{"compound": "Al6 As4 P1 Sb1", "space_group": "P3m1", "method": "DFT (PBEsol)", "elastic stiffness c13 [GPa]": 35.35, "elastic stiffness c33 [GPa]": 144.6, "elastic stiffness c44 [GPa]": 29.54, "polycrystalline Poisson's ratio ν (Hill average)": 0.276, "Vickers hardness H_V from an empirical formula [GPa]": 5.556, "v_L (polycrystal) [km/s]": 5.723}
{"compound": "As1 Rb1 S2", "space_group": "Cc", "method": "DFT (PBEsol)", "CBM effective mass [m0]": 1.43}
{"compound": "cubic perovskite BaZrO3", "system": "uniaxial strain ε = +1% along [001]", "method": "GW (G0W0@HSE06)", "calculated E_g^dir [eV]": 5.426, "measured": "unstrained BaZrO3 (cubic perovskite, Pm-3m): smallest direct gap 5.3 eV (Gamma-Gamma)"}
{"compound": "Be2 N3 P1", "space_group": "Cmc2_1", "method": "MACE-MPA-0 (machine-learned potential)", "remark": "without LO-TO splitting", "highest-frequency Γ mode without LO–TO splitting [cm^-1]": 1004}
{"compound": "Hf1 Mg2 Pt3", "space_group": "P4/mmm", "method": "MACE-MPA-0 (machine-learned potential)", "incompressibility [GPa]": 138}
{"compound": "Mn2VO4", "space_group": "C2/m", "method": "DFT (PBEsol)", "remark": "not the ground state", "average of the 4 shortest interatomic distances from the Mn site [angstrom]": 2.009}
{"compound": "BeZnS2", "space_group": "Pmc21", "method": "DFT (PBEsol)", "hole effective mass (harmonic mean over directions) [m0]": 0.574, "Voigt–Reuss–Hill shear modulus [GPa]": 46.17, "polycrystalline Young's modulus (Hill) [GPa]": 117.7, "relative total energy (I-42d phase taken as zero) [meV/atom]": 12.47, "polycrystalline Poisson's ratio ν (Hill average)": 0.275}
{"compound": "In1 Ir7", "space_group": "Fm-3m", "method": "TM", "mean density of states in a window of roughly ±0.2 eV centred on E_F [states/eV per atom]": 0.738}
{"compound": "hexagonal Mn3Sn", "space_group": "P63/mmc", "method": "r²SCAN+rVV10", "formation energy from the elements [eV per atom]": -0.1}
{"compound": "Ta8Co3Si", "space_group": "P422", "method": "DFT-LDA", "mean density of states in a window of roughly ±0.4 eV centred on E_F [states/eV per atom]": 0.925}
{"compound": "Ca1 O10 Sr1 Te2 Zn2", "space_group": "C2", "method": "HSE06 hybrid DFT", "calculated electronic band gap [eV]": 3.8}
{"compound": "Cu2 Pd1 Pt5", "space_group": "I4/mmm", "method": "r2SCAN meta-GGA", "theoretical density [g/cc]": 17.47, "mean distance to the closest neighbouring atom [angstrom]": 2.728, "lattice parameter a [angstrom]": 5.457, "lattice constant c [angstrom]": 7.716, "mean Pd–neighbor distance (12 nearest neighbors) [angstrom]": 2.728, "mean Pt–neighbor distance (12 nearest neighbors) [angstrom]": 2.728}